First-principles data

1. FeBi2F8 [C2/m]: r²SCAN maximum atom-resolved spin moment 3.530 Bohr magnetons
2. strontium cobalt copper phosphide Sr2CoCuP2 [P-6m2]: MS1 (remark: doubtful) maximum atom-resolved spin moment 1.265 Bohr magnetons
3. rubidium plutonium chloride Rb2PuCl6 [P-3m1]: HLE16 maximum atom-resolved spin moment 5.019 Bohr magnetons
4. ZnO [F-43m], Hf substituting for Zn, 1 in 16: r2SCAN+D3(BJ) maximum atom-resolved spin moment 0.000 Bohr magnetons
5. Ta-Cr-Co compound Ta8CrCo15 [R-3m]: HSE (remark: doubtful) maximum atom-resolved spin moment 2.144 Bohr magnetons
6. Sc2CrF8 [C2/m], (110) surface, 10.2 Å film: PBEsol+U maximum atom-resolved spin moment 3.726 Bohr magnetons
7. Rb2TiF5 [Immm]: r²SCAN maximum atom-resolved spin moment 0.904 Bohr magnetons
8. cesium hexabromouranate(IV) (Cs2UBr6) [Fm-3m]: rVV10+U maximum atom-resolved spin moment 1.971 Bohr magnetons
9. cesium silver vanadium sulfide Cs2AgVS4 [Fddd], Ti on the vanadium site, substitution level 1/4: GGA-PBEsol maximum atom-resolved spin moment 0.080 Bohr magnetons
10. α-manganese dioxide, (110)-oriented surface, film thickness 6.9 Å: r²SCAN (remark: not the ground state) maximum atom-resolved spin moment 2.666 Bohr magnetons
11. silver thallium chromium chloride AgTl2CrCl6 [C2/m]: r²SCAN maximum atom-resolved spin moment 2.839 Bohr magnetons
12. nickel tantalum oxide NiTaO4 [I41md], (100)-oriented surface, film thickness 9.8 Å: PBEsol+U maximum atom-resolved spin moment 1.664 Bohr magnetons
13. akimotoite (magnesium metasilicate), Mo on the Mg site, substitution level 1/8: r²SCAN (remark: doubtful) maximum atom-resolved spin moment 1.274 Bohr magnetons
14. scheelite-type lutetium orthovanadate, La on the vanadium site, 12.5% La-doped: AM05+U (remark: doubtful: the cell's symmetry or starting geometry may have kept it from a lower structure) maximum atom-resolved spin moment 0.266 Bohr magnetons
15. Rb-Ni-Bi compound Rb2NiBi2 [Cmcm]: GGA-PBEsol maximum atom-resolved spin moment 0.076 Bohr magnetons
16. TiNb2Mn3 [P4/mmm]: r²SCAN (remark: doubtful) maximum atom-resolved spin moment 0.377 Bohr magnetons
17. ordered CrSeCl0.5I0.5 [Pmm2], two-dimensional crystal, layer count 1: rVV10 maximum atom-resolved spin moment 2.905 Bohr magnetons
18. sodium chromium oxide Na3CrO4 [I-42m], (100)-oriented surface, film thickness 7.5 Å: HSE maximum atom-resolved spin moment 1.654 Bohr magnetons
19. chromium tantalum carbide CrTaC2 [P4/mmm], (110)-oriented surface, film thickness 4.3 Å: r2SCAN+SOC (remark: doubtful) maximum atom-resolved spin moment 2.351 Bohr magnetons
20. F2H2OV2 [C2/c]: HISS maximum atom-resolved spin moment 1.565 Bohr magnetons
21. V3O7 [Pmmn]: MS1 maximum atom-resolved spin moment 0.935 Bohr magnetons
22. Sr2CeIrO6 [P21/c], neutral Sr-on-Ir antisite, 40-atom cell: GGA-PBEsol (remark: doubtful: differences from other cells or methods may come from unequal k-meshes, smearings or other settings) maximum atom-resolved spin moment 0.676 Bohr magnetons
23. Fe-Co-Ga compound FeCo3Ga2 [P4/mmm], (110)-oriented surface, film thickness 8.0 Å: HSE12s maximum atom-resolved spin moment 3.426 Bohr magnetons
24. neptunium tribromide (NpBr3) [P63/m], (0001)-oriented surface, film thickness 6.5 Å: HISS maximum atom-resolved spin moment 3.861 Bohr magnetons